First-principles data

lithium antimonate (LiSbO3) (R-3) by r2SCAN -> elastic shear modulus 27 GPa, Young's modulus of elasticity 72 GPa
Na2SrO2 (P-3m1) by r2SCAN+rVV10 -> elastic shear modulus 45 GPa, Young's modulus of elasticity 111 GPa
CaYO2(O2) (Cm) by r2SCAN -> elastic shear modulus 24 GPa, Young's modulus of elasticity 67 GPa
GdPdZn (P-62m) by r2SCAN -> elastic shear modulus 29 GPa, Young's modulus of elasticity 78 GPa
Sr2Sc2Ge2O (I4/mmm) by r2SCAN -> elastic shear modulus 49 GPa, Young's modulus of elasticity 115 GPa
Hf36GaSn18P17 (P-3m1) by r2SCAN -> elastic shear modulus 25 GPa, Young's modulus of elasticity 70 GPa
Bi12CoTa3O28 (P1) by r2SCAN -> elastic shear modulus 53 GPa, Young's modulus of elasticity 136 GPa
SrBi2Te4 (R-3m) by r2SCAN+rVV10 -> elastic shear modulus 19 GPa, Young's modulus of elasticity 46 GPa
TiCo4Be3 (P4/mmm) by r2SCAN -> elastic shear modulus 126 GPa, Young's modulus of elasticity 315 GPa
MgZn2-type ScOs2 by r2SCAN -> elastic shear modulus 66 GPa, Young's modulus of elasticity 183 GPa
Sr2Cd6Sn3 (P-62m) by PBEsol -> elastic shear modulus 23 GPa, Young's modulus of elasticity 58 GPa
ZrNbNi6 (P-6m2) by r2SCAN -> elastic shear modulus 86 GPa, Young's modulus of elasticity 227 GPa
calcium sulphosilicate (Ca5Si2O8(SO4)) (Pnma) by r2SCAN -> elastic shear modulus 41 GPa, Young's modulus of elasticity 104 GPa
Rh2O3(II)-type indium(III) oxide by r2SCAN -> elastic shear modulus 75 GPa, Young's modulus of elasticity 198 GPa [experimental value: In2O3 (phase not stated): Young's modulus 160.03 GPa (film, 298 K, crystallised by plasma bombardment at -800 V bias, on glass, 30 nm indentation depth, nanoindentation)]
CoAl6 (C2/c) by r2SCAN -> elastic shear modulus 44 GPa, Young's modulus of elasticity 118 GPa
BiCrSb14Te24 (Cm) by r2SCAN+rVV10 -> elastic shear modulus 19 GPa, Young's modulus of elasticity 47 GPa